Computed values

Calculations on BiZnO2F (P4mm) with r²SCAN yield an energy above hull (E_hull) of 27 meV/atom, a cohesive energy (E_coh) of 3.86 eV atom⁻¹, a density of 7.47 g cm⁻³ and a ΔEf with SOC of -1.709 eV atom⁻¹.